DFT results

Q: What does harmonic transition-state theory on RPBE//rev-vdW-DF2 give for Ti(HI)NI3* → TiNI3* + HI* on N/Ti-terminated TiN(100) (remark: no saddle was found on the path)?
A: The log10 k_fwd (s⁻¹) at 200 °C is 13.0, the log10 k_fwd (s⁻¹) at 300 °C is 13.1, the log10 k_fwd (s⁻¹) at 400 °C is 13.1 and the log10 kb (s⁻¹ per site, unit coverages) at 300 °C is 13.0.

Q: What does rev-vdW-DF2 give for 2L-ZrSe2 (antiparallel, AbC AcB → AbC BaC sliding) (under 1 GPa of vertical compressive stress, atomic planes lettered upward, capitals mark anions) (remark: not checked against measurements; sensitive to the choice of valence shells)?
A: The sliding energy barrier is 19.18 meV per unit cell, the sliding energy barrier per unit area is 1.560 meV/Å² and the maximum lateral force per unit area during interlayer sliding is 360 MPa.

Task: estimate the HSE06 on r2SCAN geometries result for an In atom (bonded to 6 O; 3.94 Å from the defect) at an O vacancy (charge +2; the missing O was bonded to 1 In and 2 Zn; nearest metals Zn at 2.2 Å, In at 2.6 Å, Zn at 2.9 Å, Zn at 3.2 Å and In at 3.2 Å) in amorphous InGaZnO_x (In/Ga/Zn molar ratio 3/1/2) (remark: such values missed their lab check, which had only other elements; a learned potential made the glass).
Answer: nuclear quadrupole interaction constant C_Q(¹¹⁵In) 122 MHz

Q: What does DFT (r2SCAN) give for the bound F–vacancy pair, with the vacancy on the Si site, in trinickel silicide (Ni3Si) in Pm-3m (F coordinated by 12 Ni)?
A: The d_min(F-Ni) is 2.51 Å and the off-centre distance of fluorine from the closest ideal silicon site (vacated) is 0.00 Å.

Task: estimate the DFT (PBEsol) result for CaPdPb in P-62m (r²SCAN geometry).
Answer: resistivity–mean free path product for transport along a, constant-λ approximation 21.3 ×10⁻¹⁶ Ω m², ρλ along the c axis at constant λ 18.1 ×10⁻¹⁶ Ω m² and constant-mean-free-path ρλ (harmonic mean over the three principal axes) 20.2 ×10⁻¹⁶ Ω m²

Q: What does hybrid DFT (HSE06) give for an oxygen divacancy (V(O)–V(O)) in cubic yttrium oxide in Ia-3 (lowest-energy configuration for each charge state) (remark: the supercell may bias an open shell's anisotropy; not checked against measurements)?
A: The lowest diagonal component of the elastic dipole tensor in its principal axes, for charge state -1 and a Fermi level at the valence band edge (positive if it swells the crystal) is 2.5 eV, the middle eigenvalue of the elastic dipole tensor, charge state -1, EF at the valence band maximum (positive for lattice expansion) is 4.6 eV and the largest principal elastic dipole component, q = -1, Fermi level referenced to and set at the VBM (positive sign for lattice dilation) is 4.9 eV.

Task: estimate the r2SCAN ΔSCF on r2SCAN+rVV10 geometries result for a C atom (bonded to F, and to 3 Si of the surface) of intact adsorbed CF on (111)-oriented CoSi2 with a bare surface ending in the atomic planes Si, Co, Si (θ = 0.91 nm⁻²) (remark: its lab check passed, but had no case like this; at best metastable, as a reacted form is lower; a bond of the surface opens).
Answer: BE(C 1s) relative to the Fermi edge with single-line experimental calibration 284.58 eV

Task: estimate the RPBE-D3//r2SCAN+rVV10 result for Cl/AlN(10-10) (atomic adsorption, surface precovered with one NH2 per top Al and one H per top N) (θ = 1.08 nm⁻²) (remark: not checked against measurements).
Answer: adsorbate binding energy Eb (more negative = stronger binding) -1.69 eV and E(adsorbate/surface) − E(surface) − ½E(Cl2) -0.40 eV

Task: estimate the hybrid DFT (HSE06) result for a substitutional tantalum impurity at the aluminum site (Ta(Al)) in CuAu-I GaAlAs2 (chemically ordered alloy).
Answer: minimum Ta–As interatomic distance in charge state +2 2.48 Å, off-center distance of the Ta dopant, charge state +2 0.02 Å, minimum Ta–As interatomic distance in charge state +1 2.50 Å, off-center distance of the Ta dopant, charge state +1 0.02 Å, minimum Ta–As interatomic distance in charge state 0 2.51 Å and off-center distance of the Ta dopant, charge state 0 0.02 Å

Task: estimate the DFT (r2SCAN) result for Mo on Si's site in TiSi2 in Fddd.
Answer: Bader charge on Mo -0.15 e, Mo site moment, m(Mo) 0.0 Bohr magnetons, relaxation volume ΔV_rel 5.5 Å³, d_min(Mo-Ti) 2.56 Å and d_min(Mo-Si) 2.61 Å

Task: estimate the LDA on PBEsol geometries result for randomly placed interstitial O atoms in RhAl in Pm-3m (6.1 per 100 lattice sites).
Answer: DOS at EF 0.25 states/(eV atom)

Task: estimate the DFT (r2SCAN) result for an O atom (bonded to 3 In and 1 Zn; 2.74 Å from the defect) at an O vacancy holding one H (charge +1; as H on metal; the missing O was bonded to 2 In, 1 Ga and 1 Zn; nearest metals In at 2.1 Å, Ga at 2.1 Å, In at 2.2 Å, Zn at 2.4 Å and Zn at 3.4 Å) in amorphous InGaZnO_x (In/Ga/Zn molar ratio 4/1/1) (remark: not checked against measurements; a learned potential made the glass; without the cell's charged background, about 0.2 eV higher per unit of positive charge; with the core hole its sign may differ).
Answer: ΔEB(O 1s, initial state) with respect to the pristine-film O average -0.07 eV and initial-state O 1s core-level binding energy shift relative to the same atom in the defect-free structure 0.33 eV

Task: estimate the scalar-relativistic r2SCAN result for an isolated pair of neutral Ne and Pt atoms (lowest electronic state found, positive if the Pt end is positive).
Answer: electric dipole moment μ(r = 2 Å) -1.94 D, electric dipole moment μ(r = 2.2 Å) -1.37 D, electric dipole moment μ(r = 2.4 Å) -0.94 D, electric dipole moment μ(r = 2.6 Å) -0.62 D and electric dipole moment μ(r = 2.8 Å) -0.40 D

Q: What does hybrid DFT (HSE06) give for a substitutional mercury impurity at the gallium site (Hg(Ga)) in IGZO (InGaZnO4) in P2/m (Ga and Zn ordered in rows, charge 0, spin 1/2, about Cs symmetry, nucleus: O with 1 Ga at 1.93 Å, 2 Zn at 2.07 Å and 1 Hg at 2.18 Å, with the most spin)?
A: The ¹⁷O A-tensor eigenvalue of smallest magnitude is 0.89 MHz, the ¹⁷O A-tensor eigenvalue of intermediate magnitude is 0.92 MHz, the ¹⁷O A-tensor eigenvalue of largest magnitude is -132 MHz and the core correction A1c to the ¹⁷O Fermi-contact hyperfine coupling is 38.3 MHz.

Task: estimate the r2SCAN+rVV10 result for GaN(0001), with OH on three in four of the top Ga atoms and H2O on the rest, after adsorbing 1.9 HCl per nm² (1.05 nm² cell) (remark: a rebuilt layer, which a real surface needn't reach; from a provisional projection; the polar slab has an unscreened field; the starting surface has a lower form).
Answer: average Cl–Ga ICOHP of added Cl bonded to 1 Ga -6.84 eV and average covalent bond order ICOBI between Cl and Ga for newly added Cl bonded to 1 Ga 0.86

Q: What does HSE06 on r2SCAN+rVV10 geometries give for antipolar o-Hf0.25Zr0.75O2 (Pbca) with uncompensated V_O on 3.12% of O sites (no applied stress, one SQS realization with cell contents Zr24Hf8O62) (remark: not checked against measurements)?
A: The computed energy band gap (counting any defect levels) is 2.25 eV.